{"compound": "Pt2SnSe6", "space_group": "C2/m", "method": "r²SCAN+rVV10 shifted to the HSE06 gap", "RI (long-wavelength limit)": 3.61, "high-frequency dielectric constant": 13.0, "index of refraction at 589 nm": 5.10, "Δn (long-wavelength limit)": 0.380, "birefringence at a wavelength of 589 nm": 0.845, "optical absorption edge at 1 μm⁻¹ (direct transitions only) [eV]": 1.61}